Computed values

r2SCAN+rVV10 run on I41/amd Sn(101) on Pm-3m PdCu3(110) finished: work of separation = 2.66 J m-2, minimum atom–atom distance between film and substrate = 2.59 Å, CPD = 0.0363 eV
r²SCAN run on orthorhombic BaTe₂O₆ (Cmcm) finished: shear modulus μ = 38 GPa, modulus of elasticity in tension = 100 GPa
r2SCAN+rVV10 run on P63/mmc Ta2AlC(0001) on P63/mmc Ti(10-11), fit 3 finished: work of separation = 5.30 J m-2, minimum atom–atom distance between film and substrate = 2.79 Å, CPD = 1.19 eV
r2SCAN+rVV10 with HSE06 band edges run on Dy₂O₂Te(101) on a RbLuO₂(0001) substrate (remark: 4f levels left out) finished: valence band offset (Dy₂O₂Te relative to RbLuO₂) = -0.801 eV, conduction band offset (Dy₂O₂Te relative to RbLuO₂) = -4.30 eV
r2SCAN+rVV10 run on Fm-3m Au(100) on I-42m Cu2WS4(001) (remark: this method failed a lab check: work of separation) finished: work of separation = 0.661 J m-2
r2SCAN+rVV10 with HSE06 band edges run on Cmc21 Zn2PN3(100) on R-3m CdCN2(01-12) finished: valence band offset (Zn₂PN₃ relative to CdCN₂) = 0.545 eV, conduction band offset (Zn₂PN₃ relative to CdCN₂) = 1.16 eV
r2SCAN+rVV10 run on SrCl₂(110)/trigonal SiO₂(01-11) stack finished: minimum atom–atom distance between film and substrate = 2.09 Å
r2SCAN+rVV10 with HSE06 band edges run on Sb₂Te₂Se(0001) on a ZnAl₂S₄(111) substrate finished: valence band offset (Sb₂Te₂Se relative to ZnAl₂S₄) = 0.700 eV, conduction band offset (Sb₂Te₂Se relative to ZnAl₂S₄) = -2.51 eV
r²SCAN run on Mg2Ir5GeB2 (P4/mbm) finished: bulk elastic modulus = 245 GPa
r2SCAN+rVV10 with HSE06 band edges run on I41/amd Mg2NF(001) on F-43m GaSb(100), fit 2 finished: valence band offset (Mg₂NF relative to GaSb) = -2.37 eV, conduction band offset (Mg₂NF relative to GaSb) = 0.692 eV
r2SCAN+rVV10 run on CoAl(110) on MgO(001) (rock salt structure) (remark: this method failed a lab check: a work of adhesion's change between two substrates) finished: work of separation = 0.710 J m-2, min(W_sep, 2γ_metal) = 0.710 J m-2, contact angle θ = 137 deg
r2SCAN+rVV10 with HSE06 band edges run on P63/mmc Mg(10-10) on Cmce FeSi2(110) (remark: this method failed a lab check: a barrier's change between two metals on one substrate) finished: barrier height Φ_Bn = 1.12 eV, barrier height Φ_Bp = 0.500 eV
HSE06 + SOC run on Si/Si₀.₁₂₅Ge₀.₇₈₁₂₅Sn₀.₀₉₃₇₅ heterojunction, pseudomorphic on Si₀.₆₈₇₅Ge₀.₃₁₂₅(001) finished: conduction band offset (Si₀.₁₂₅Ge₀.₇₈₁₂₅Sn₀.₀₉₃₇₅ relative to Si) = 0.457 eV, valence band offset (Si relative to Si₀.₁₂₅Ge₀.₇₈₁₂₅Sn₀.₀₉₃₇₅) = -0.971 eV, computed E_g(Si) = 0.918 eV, computed E_g(Si₀.₁₂₅Ge₀.₇₈₁₂₅Sn₀.₀₉₃₇₅) = 0.404 eV
r2SCAN+rVV10 run on Cmcm YSi(001) on P21/c Co2Al9(101) finished: work of separation = 2.37 J m-2, minimum atom–atom distance between film and substrate = 2.21 Å, CPD = -1.14 eV
a dielectric-dependent hybrid + SOC run on SrZrO3/BaZrO3 on SrZrO3(001) (remark: this method failed a lab check: barrier for electrons) finished: conduction band offset (BaZrO₃ relative to SrZrO₃) = -0.523 eV
r2SCAN+rVV10 with HSE06 band edges run on BaO(100) on a tetragonal HfO₂(100) substrate, coincidence cell 2 finished: valence band offset (BaO relative to HfO₂) = 0.767 eV, conduction band offset (BaO relative to HfO₂) = -2.31 eV